## Ca2Cu3 in Immm
HSE12s results
density of states N(E) averaged over approximately EF ± 0.2 eV: 0.401 states/eV per atom

## CoCu2Al in Pmmm, orthorhombic
HSE06 results
density of states N(E) averaged over approximately EF ± 0.2 eV: 0.265 states/eV per atom
average electron speed at the Fermi level: 5.529 10⁵ m/s

## SrZn2PtGe in I4mm, tetragonal
LDA results
density of states N(E) averaged over approximately EF ± 0.2 eV: 0.387 states/eV per atom

## HfNbC2 in P-6m2, hexagonal
LDA results
density of states N(E) averaged over approximately EF ± 0.2 eV: 0.271 states/eV per atom
average electron speed at the Fermi level: 6.030 10⁵ m/s

## L12 MnNi3 in Pm-3m, +2% uniaxial strain along [110], other dimensions held
r²SCAN results
density of states N(E) averaged over approximately EF ± 0.2 eV: 0.491 states/eV per atom
average electron speed at the Fermi level: 4.604 10⁵ m/s
spin polarisation in the vicinity of the Fermi level: -29.27 %
maximum local spin moment: 3.651 Bohr magnetons
energy difference ΔE with respect to the unstrained lattice: 4.775 meV atom⁻¹
uniaxial stress (tension positive): 6.518 GPa
measured: unstrained MnNi3 (Pm-3m): ordered moment 3.18 μB (powder, for Mn, ordered, W = 0.905, neutron diffraction)

## Ta3Ru in P4/mmm, tetragonal
revTPSS results
density of states N(E) averaged over approximately EF ± 0.2 eV: 0.418 states/eV per atom
average electron speed at the Fermi level: 5.744 10⁵ m/s

## rocksalt InAs, biaxially strained by -1% in the (001) plane
PBEsol results
density of states N(E) averaged over approximately EF ± 0.2 eV: 0.551 states/eV per atom
average electron speed at the Fermi level: 8.553 10⁵ m/s
energy difference ΔE with respect to the unstrained lattice: 2.727 meV atom⁻¹
average in-plane stress (tensile positive): -1.958 GPa

## In4AlN3Sb2 in Imm2, orthorhombic
r²SCAN results
density of states N(E) averaged over approximately EF ± 0.2 eV: 0.181 states/eV per atom